DFT results

Task: estimate the r2SCAN result for LaAg2In2 (I4/mmm, #139).
Answer: D_calc 7.840 g cm⁻³, average nearest-neighbor distance 2.918 Å, lattice constant a 4.721 Å, lattice parameter c 11.10 Å and avg. distance from In to its 5 NNs 2.746 Å

Q: What does PBEsol give for Ta3Ti3WIr5 (Cmmm, #65) (superlattice with 2/2 periodicity)?
A: The electronic DOS in a window of about ±0.4 eV centered on the Fermi energy is 0.731 states/eV per atom.

Q: What does PBEsol give for gallium orthophosphate (GaPO4) (I-4, #82)?
A: The median photon energy of the optical transitions is 11.61 eV.

Q: What does SG4 give for MgVIrZn (F-43m, #216)?
A: The formation energy from the elements is -0.22 eV/atom.

Task: estimate the SevenNet-0 (machine-learned potential) result for U2SbAsSe2 (P2_1/m, #11) (superlattice with 2/2 periodicity).
Answer: formation energy from the elements -0.92 eV/atom

Task: estimate the optPBE-vdW result for ordered Ba0.5Sr0.5AuAs (P-3m1, #164) (superlattice with 1/1 periodicity).
Answer: cell volume per atom 26.9 Å3/atom

Q: What does r2SCAN give for YScN2 (P4/mmm) (3 + 3 superlattice)?
A: The formation energy from the elements is -2.06 eV/atom.

Task: estimate the PET-OMat-S (machine-learned potential) result for MgLaNdCoCd (Pmmm) (1 + 1 superlattice).
Answer: bulk modulus B0 42 GPa

Q: What does r2SCAN give for Cu3Ag3Al2 (P2_1/m, #11) (superlattice with 2/2 periodicity)?
A: The theoretical energy band gap is 0.00 eV.

Task: estimate the optB88-vdW result for NiZn3 (I4/mmm, #139).
Answer: cell volume per atom 12.6 Å3/atom

Q: What does PBEsol+SOC give for Ta6WIr5 (Cmmm, #65) (remark: doubtful: it includes the strain energy of another functional's geometry)?
A: The formation energy from the elements is -0.41 eV/atom.

Q: What does PBEsol give for MnPd2Pt2Ni3 (I4mm, #107) (superlattice with 1/1 periodicity)?
A: The D_calc is 13.32 g cm⁻³, the average nearest-neighbor distance is 2.601 Å, the lattice constant a is 3.790 Å, the lattice parameter c is 14.48 Å, the avg. distance from Pt to its 12 NNs is 2.641 Å and the avg. distance from Pd to its 12 NNs is 2.640 Å.

Q: What does TPSS give for body-centered cubic palladium?
A: The electronic DOS in a window of about ±0.4 eV centered on the Fermi energy is 1.235 states/eV per atom.

Task: estimate the HSE06 result for Y2Hf4C3N3 (P2/m, #10) (superlattice with 1/1 periodicity).
Answer: theoretical energy band gap 0.00 eV

Q: What does PBEsol give for CsZnAs (P63/mmc)?
A: The cell volume per atom is 29.9 Å3/atom.

Task: estimate the MVS result for MnP-type palladium monogermanide.
Answer: electronic DOS in a window of about ±0.4 eV centered on the Fermi energy 0.263 states/eV per atom

Q: What does MACE-MPA-0 (machine-learned potential) give for ordered LaAuAl0.5In0.5Ga2 (Pmm2, #25) (superlattice with 1/1 periodicity)?
A: The G_VRH is 32.99 GPa, the VRH Young's modulus is 86.24 GPa, the ν_VRH is 0.307, the aggregate compressional wave velocity VP is 3.779 km/s, the shear sound speed (polycrystalline) is 1.994 km/s and the θD from elastic constants is 237.3 K.

Task: estimate the r2SCAN+rVV10 result for HfNbSeSTe2 (P3m1) (1 + 1 superlattice).
Answer: electronic DOS in a window of about ±0.4 eV centered on the Fermi energy 0.475 states/eV per atom, G_VRH 22.94 GPa, VRH Young's modulus 55.84 GPa, C11 100.6 GPa, C12 19.95 GPa and C13 11.20 GPa

Q: What does PBEsol give for TiGaRuIr (R-3m, #166) (superlattice with 2/2 periodicity)?
A: The effective mass of electrons is 0.94 m₀.

Q: What does MACE-MPA-0 (machine-learned potential) give for CoPt2NiAl4 (Pmmm, #47) (remark: doubtful: it relaxed to a cell whose proportions differ from the given one's by over 8%)?
A: The G_VRH is 51.18 GPa, the VRH Young's modulus is 141.1 GPa, the ν_VRH is 0.378, the aggregate compressional wave velocity VP is 5.186 km/s, the shear sound speed (polycrystalline) is 2.296 km/s and the θD from elastic constants is 326.8 K.

Q: What does HSE06+D3 give for a sheet of Mg2Ga2S5?
A: The IP is 6.08 eV.

Q: What does rVV10 give for AgScS2 (I-42d, #122)?
A: The cell volume per atom is 24.6 Å3/atom.

Q: What does HSE12s give for Pt3PdCoNiSi6 (Pm, #6)?
A: The cell volume per atom is 13.1 Å3/atom.

Task: estimate the PBEsol result for AlTe (Fm-3m).
Answer: cell volume per atom 24.2 Å3/atom